Task: estimate the MVS result for Ti4VCrN6 (C2/m).
Answer: electronic DOS in a window of about ±0.4 eV centered on the Fermi energy 0.481 states/eV per atom, electron spin polarization in an energy window around E$_F$ 20.11 % and maximum spin magnetic moment on a single atom 2.657 μ_B

Task: estimate the r2SCAN meta-GGA result for Ni$_5$Ir (C2/m, #12).
Answer: electronic DOS in a window of about ±0.4 eV centered on the Fermi energy 1.108 states/eV per atom, electron spin polarization in an energy window around E$_F$ -61.02 % and maximum spin magnetic moment on a single atom 0.878 μ_B

Q: What does DFT-LDA give for the neutral H$_\text{i}$ defect in In$_3$Te (R-3m, #166) (28 atoms/cell)?
A: The electronic DOS in a window of about ±0.4 eV centered on the Fermi energy is 0.390 states/eV per atom.

Q: What does r2SCAN+rVV10 give for the Sn$_\text{Ga}$ defect in L21 GaCo$_2$Nb (on 1 of 8 sublattice sites)?
A: The electronic DOS in a window of about ±0.4 eV centered on the Fermi energy is 0.201 states/eV per atom, the electron spin polarization in an energy window around E$_F$ is 85.22 %, the net spin magnetization integrated over the cell is 17 μ_B and the maximum spin magnetic moment on a single atom is 1.219 μ_B.

Task: estimate the HSE06 hybrid DFT result for the Ga$_\text{Zn}$ defect in Zn$_2$Au$_2$LaBa (P-3m1, #164) (12.5% Ga doping).
Answer: electronic DOS in a window of about ±0.4 eV centered on the Fermi energy 0.608 states/eV per atom

Task: estimate the r2SCAN meta-GGA result for Li substituting for Pd in SrRhPdP2 (I-4m2) (1 in 5).
Answer: electronic DOS in a window of about ±0.4 eV centered on the Fermi energy 0.533 states/eV per atom

Q: What does r2SCAN+SOC give for a neutral Pd vacancy in La2Pd6Zn (P-3m1) (27-atom cell)?
A: The electronic DOS in a window of about ±0.4 eV centered on the Fermi energy is 0.255 states/eV per atom.

Q: What does rVV10 give for the I$_\text{Se}$ defect (next to 3 Sn) in Sn$_3$TaS$_4$Se$_4$ (P2/m, #10) (on 1 of 8 sublattice sites)?
A: The electronic DOS in a window of about ±0.4 eV centered on the Fermi energy is 0.282 states/eV per atom.

Q: What does DFT-LDA give for GaCu$_8$SiGe (Imm2, #44)?
A: The electronic DOS in a window of about ±0.4 eV centered on the Fermi energy is 0.267 states/eV per atom.

Q: What does r2SCAN+SOC give for the neutral V$_\text{C}$ defect (site 1 of 2) in NbC (P6$_3$/mmc, #194) (48 atoms/cell)?
A: The electronic DOS in a window of about ±0.4 eV centered on the Fermi energy is 0.387 states/eV per atom.

Q: What does r2SCAN meta-GGA give for the Sc$_\text{Zr}$ defect in AgZr$_2$S$_4$ (I4$_1$/amd, #141) (on 1 of 8 sublattice sites)?
A: The electronic DOS in a window of about ±0.4 eV centered on the Fermi energy is 0.353 states/eV per atom.

Task: estimate the r2SCAN+rVV10 result for GeIn$_2$Te$_4$ (C2/m, #12).
Answer: electronic DOS in a window of about ±0.4 eV centered on the Fermi energy 0.255 states/eV per atom

Q: What does EV93 give for SnGeIn$_4$Se$_8$ (R3m, #160)?
A: The electronic DOS in a window of about ±0.4 eV centered on the Fermi energy is 0.232 states/eV per atom.

Task: estimate the optB88-vdW result for Al$_2$PAs (R-3m, #166).
Answer: electronic DOS in a window of about ±0.4 eV centered on the Fermi energy 0.324 states/eV per atom

Task: estimate the HSE03 result for a neutral Nb vacancy (site 4 of 5) in Nb10Mo (C2/m) (33-atom cell).
Answer: electronic DOS in a window of about ±0.4 eV centered on the Fermi energy 1.128 states/eV per atom

Q: What does DFT-LDA give for Sn3Si2 (Imm2)?
A: The electronic DOS in a window of about ±0.4 eV centered on the Fermi energy is 0.099 states/eV per atom.

Q: What does MS2 give for the Ir$_\text{Al}$ defect in FeSi-type AlPd (on 1 of 16 sublattice sites)?
A: The electronic DOS in a window of about ±0.4 eV centered on the Fermi energy is 0.375 states/eV per atom.

Task: estimate the HISS result for the neutral V$_\text{Mo}$ defect (site 4 of 4) in Mo$_6$NbTi (Amm2, #38) (32 atoms/cell).
Answer: electronic DOS in a window of about ±0.4 eV centered on the Fermi energy 0.587 states/eV per atom

Q: What does vdW-DF-cx give for LaCaBaN$_2$ (P2/m, #10)?
A: The electronic DOS in a window of about ±0.4 eV centered on the Fermi energy is 0.282 states/eV per atom.

Task: estimate the TM result for Zn$_2$Si (Fm-3m, #225).
Answer: electronic DOS in a window of about ±0.4 eV centered on the Fermi energy 0.245 states/eV per atom

Q: What does r2SCAN meta-GGA give for a neutral Ag vacancy in Sc2PdAg (Fm-3m) (32-atom cell)?
A: The electronic DOS in a window of about ±0.4 eV centered on the Fermi energy is 0.759 states/eV per atom.

Q: What does mBEEF give for the neutral V$_\text{Al}$ defect (site 2 of 4) in Al$_7$Ag (R-3m, #166) (32 atoms/cell)?
A: The electronic DOS in a window of about ±0.4 eV centered on the Fermi energy is 0.365 states/eV per atom.

Task: estimate the TM result for the Zn$_\text{Ni}$ defect in Al$_2$NiW (Fm-3m, #225) (on 1 of 8 sublattice sites).
Answer: electronic DOS in a window of about ±0.4 eV centered on the Fermi energy 0.748 states/eV per atom

Task: estimate the OFR2 result for Zr5BN4 (I4/m).
Answer: electronic DOS in a window of about ±0.4 eV centered on the Fermi energy 0.283 states/eV per atom